crystal, case, method, remark, harmonic frequency [cm^-1]
amorphous SiO2 with 4.1 OH per nm², "band of the bend of OH bonded to Si (mixed with the Si-O stretch of OH bonded to Si; motion of the slab's own bonds; the 2nd highest in wavenumber of 3 such; one mode per cell) at the reacting site before the step O-H* + O-Si(nPr)Cl2* → (O)2Si(nPr)Cl* + HCl (earlier: Si(nPr)Cl3 binds at O-H and loses Cl as HCl), 1.5 nm² cell", r2SCAN+rVV10, "such values missed their lab check in r2SCAN+rVV10; one small patch, and a learned potential made the glass", 973